Simulation summary

formula & symmetry & case & functional & remark & Fermi contact term of the ¹¹⁹Sn hyperfine interaction [MHz] & axial hyperfine parameter b(¹¹⁹Sn) in A∥ = a + 2b [MHz] \\
\hline
rutile SnO₂ & #136 & oxygen-site vacancy (V_{O}), charge +1, spin 1/2, about C2v symmetry, nucleus: Sn with 5 O at 2.01 to 2.06 Å, with the most spin, mean of 2 alike & r2SCAN on HSE06 geometries & the isotropic part lacks core polarization & -2701 & -66.1 \\